Calculated properties

r²SCAN predicts that Ag5Al7 (Amm2) has an elastic modulus c44 of 56.0 GPa, an elastic modulus c55 of 18.6 GPa and an elastic modulus c66 of 43.2 GPa.
r2SCAN+U predicts that Mn(CO3)2 (P21/c) has an elastic modulus c46 of 1.0 GPa.
r²SCAN gives Ba2PtIn2 (C2/m) an elastic modulus c11 of 37.6 GPa, an elastic modulus c12 of 26.8 GPa, an elastic modulus c13 of 19.6 GPa, an elastic modulus c22 of 44.0 GPa, an elastic modulus c23 of 30.2 GPa and an elastic modulus c33 of 68.4 GPa.
r²SCAN predicts that Zr6BCl14 (Cmce) has an elastic modulus c11 of 49.7 GPa, an elastic modulus c12 of 8.4 GPa, an elastic modulus c13 of 17.6 GPa, an elastic modulus c22 of 38.0 GPa, an elastic modulus c23 of 19.2 GPa and an elastic modulus c33 of 42.7 GPa.
r²SCAN predicts that Sc2TiIn (Cmcm) has an elastic modulus c44 of 32.8 GPa, an elastic modulus c55 of 49.7 GPa and an elastic modulus c66 of 41.4 GPa.
r²SCAN gives Sc2SnC (P63/mmc) an elastic modulus c11 of 201 GPa, an elastic modulus c12 of 60.3 GPa, an elastic modulus c13 of 46.0 GPa, an elastic modulus c33 of 199 GPa and an elastic modulus c44 of 62.1 GPa.
r2SCAN+rVV10 predicts that C8H14F2O5 (P-1) has an elastic modulus c11 of 14.1 GPa, an elastic modulus c12 of 13.7 GPa, an elastic modulus c13 of 9.2 GPa, an elastic modulus c22 of 43.0 GPa, an elastic modulus c23 of 15.8 GPa and an elastic modulus c33 of 39.1 GPa.
r²SCAN predicts that Ba2In2Si3O10S (Pca21) has an elastic modulus c11 of 188 GPa, an elastic modulus c12 of 64.6 GPa, an elastic modulus c13 of 68.8 GPa, an elastic modulus c22 of 115 GPa, an elastic modulus c23 of 58.1 GPa and an elastic modulus c33 of 144 GPa.
r²SCAN gives ScHfRhPd (F-43m) an elastic modulus c11 of 194 GPa, an elastic modulus c12 of 136 GPa and an elastic modulus c44 of 50.5 GPa.
r²SCAN predicts that Mg3P2 (P-3m1) has an elastic modulus c11 of 125 GPa, an elastic modulus c12 of 56.4 GPa, an elastic modulus c13 of 30.9 GPa, an elastic modulus c33 of 111 GPa, an elastic modulus c44 of 32.6 GPa and an elastic modulus c14 of -19.3 GPa.
r2SCAN+rVV10 predicts that MgZnTe2 (Pmn21) has an elastic modulus c11 of 68.8 GPa, an elastic modulus c12 of 34.4 GPa, an elastic modulus c13 of 26.2 GPa, an elastic modulus c22 of 71.5 GPa, an elastic modulus c23 of 30.0 GPa and an elastic modulus c33 of 78.3 GPa.
r²SCAN predicts that ZrNi2Pt (Cmcm) has an elastic modulus c11 of 336 GPa, an elastic modulus c12 of 144 GPa, an elastic modulus c13 of 139 GPa, an elastic modulus c22 of 318 GPa, an elastic modulus c23 of 134 GPa and an elastic modulus c33 of 352 GPa.
r²SCAN gives Ta3VRu2 (Cmmm) an elastic modulus c11 of 377 GPa, an elastic modulus c12 of 215 GPa, an elastic modulus c13 of 169 GPa, an elastic modulus c22 of 384 GPa, an elastic modulus c23 of 165 GPa and an elastic modulus c33 of 424 GPa.
r2SCAN+rVV10 predicts that ZnInGaTe2Se2 (C2) has an elastic modulus c46 of 0.5 GPa.
r²SCAN gives svyatoslavite (CaAl2Si2O8) an elastic modulus c44 of 52.6 GPa, an elastic modulus c55 of 40.1 GPa, an elastic modulus c66 of 52.6 GPa, an elastic modulus c15 of -0.9 GPa, an elastic modulus c25 of 0.8 GPa and an elastic modulus c35 of 4.6 GPa.
r²SCAN gives Na2Zn(SeO4)2·2H2O (P-1) an elastic modulus c24 of 5.0 GPa, an elastic modulus c25 of 1.2 GPa, an elastic modulus c26 of 6.8 GPa, an elastic modulus c34 of 9.9 GPa, an elastic modulus c35 of -1.8 GPa and an elastic modulus c36 of -2.4 GPa.
r²SCAN gives Y2NpN4 (Pbam) an elastic modulus c44 of 115 GPa, an elastic modulus c55 of 51.9 GPa and an elastic modulus c66 of 92.3 GPa.
r²SCAN predicts that KAl(CO3)(OH)2 (Cmcm) has an elastic modulus c44 of 21.6 GPa, an elastic modulus c55 of 3.4 GPa and an elastic modulus c66 of 4.9 GPa.
r2SCAN+U predicts that Ca3YMn4O12 (Pm) has an elastic modulus c46 of 1.8 GPa.
r²SCAN gives Hf2AuGa2 (P4/mbm) an elastic modulus c11 of 258 GPa, an elastic modulus c12 of 94.3 GPa, an elastic modulus c13 of 94.9 GPa, an elastic modulus c33 of 214 GPa, an elastic modulus c44 of 109 GPa and an elastic modulus c66 of 95.3 GPa.
r²SCAN predicts that Zr6CuZn (Pm-3) has an elastic modulus c11 of 188 GPa, an elastic modulus c12 of 59.5 GPa and an elastic modulus c44 of 35.1 GPa.
r2SCAN+rVV10 gives C7H8AuBrN2 (P-1) an elastic modulus c24 of -2.7 GPa, an elastic modulus c25 of -2.0 GPa, an elastic modulus c26 of -0.4 GPa, an elastic modulus c34 of 5.5 GPa, an elastic modulus c35 of 2.8 GPa and an elastic modulus c36 of 0.6 GPa.
r²SCAN predicts that SrMnPF (P4/nmm) has an elastic modulus c11 of 134 GPa, an elastic modulus c12 of 21.7 GPa, an elastic modulus c13 of 40.6 GPa, an elastic modulus c33 of 93.0 GPa, an elastic modulus c44 of 39.8 GPa and an elastic modulus c66 of 39.4 GPa.
r2SCAN+rVV10 gives AgHg2InTe4 (I-42m) an elastic modulus c11 of 54.2 GPa, an elastic modulus c12 of 38.6 GPa, an elastic modulus c13 of 38.8 GPa, an elastic modulus c33 of 53.7 GPa, an elastic modulus c44 of 19.5 GPa and an elastic modulus c66 of 19.4 GPa.